Calculated properties

crystal, space group, system, theory, remark, result
PdP2S6, C2, "ultrathin sheet, 3 layers", HSE06+D3, -, calculated minimum direct band gap 1.670 eV; directional harmonic mean hole mass ⟨1/mh*⟩⁻¹ 0.578 mₑ
CsAuH3, I4/mmm, "(100) surface, 6.2 Å film", HSEsol, -, calculated minimum direct band gap 4.353 eV
MgS, P42/mnm, -, vdW-DF-cx, -, calculated minimum direct band gap 3.421 eV
Pb4SnSTe4, Cm, "(010) surface, 9.1 Å film", DFT (PBEsol), -, calculated minimum direct band gap 0.836 eV
indium aluminum phosphide InAl2P3, Cc, -, rVV10, -, calculated minimum direct band gap 1.848 eV
MgCdZnSe3, P3m1, "(11-20) surface, 4.2 Å film", HISS, -, calculated minimum direct band gap 3.713 eV
LiO2Cl, P42/ncm, -, PBEsol+D3(BJ), -, calculated minimum direct band gap 2.809 eV
Sr2GaSbP, P21/m, "(010) surface, 4.4 Å film", hybrid DFT (HSE06), -, calculated minimum direct band gap 0.336 eV
rubidium copper gold chloride Rb2CuAuCl6, I4/mmm, "(100) surface, 7.0 Å film", r2SCAN+D3(BJ), -, calculated minimum direct band gap 1.127 eV
ordered Si0.5Sn0.5, I213, "(001) surface, 7.1 Å film, hydrogen-capped", HSEsol, -, calculated minimum direct band gap 0.887 eV
BaZnSn, P63/mmc, "(11-20) surface, 4.6 Å film", hybrid DFT (HSE06), -, calculated minimum direct band gap 0.947 eV
rubidium lanthanum selenide RbLaSe2, R-3m, "(11-20) surface, 4.4 Å film", GW (G0W0@r2SCAN), -, calculated minimum direct band gap 5.267 eV
ordered In0.25Al0.75As0.5Sb0.5, P3m1, "(11-20) surface, 8.5 Å film", DFT (r2SCAN), -, calculated minimum direct band gap 1.489 eV
ordered Si0.5Ge0.5, P-6m2, "(0001) surface, 12.9 Å film, hydrogen-capped", GLLB-SC, -, calculated minimum direct band gap 1.315 eV
Cu2GeS2Se, Imm2, -, HISS, doubtful, calculated minimum direct band gap 1.098 eV
GeS2, Fdd2, "(010) surface, 15.0 Å film", HISS, -, calculated minimum direct band gap 3.257 eV
In2TeSe, P-3m1, "sheet, 1 layer", GW (G0W0@r2SCAN), -, calculated minimum direct band gap 2.594 eV
In2PBi, I-42d, "(110) surface, 6.7 Å film", DFT (LDA), doubtful: the gap is so narrow that the bands may be crossed or inverted, calculated minimum direct band gap 0.412 eV
HfTiSi2O8, Immm, -, HISS, -, calculated minimum direct band gap 3.920 eV
HfTiS2Se2, C2/m, -, r2SCAN+D3(BJ), -, calculated minimum direct band gap 0.189 eV
ordered Mg0.8Zn0.2Se, R3m, "(11-20) surface, 8.3 Å film", N12-SX, -, calculated minimum direct band gap 3.606 eV
Ba2MgAsSb, Cmc21, "(100) surface, 4.7 Å film", hybrid DFT (HSE06), -, calculated minimum direct band gap 1.469 eV
In7GaSe8, R3m, "sheet, 2 layers", rMS-RPBEl, -, calculated minimum direct band gap 1.361 eV
Y2OBr2, C2/m, "ultrathin sheet, 1 layer", HSE06+D3(BJ), -, calculated minimum direct band gap 0.601 eV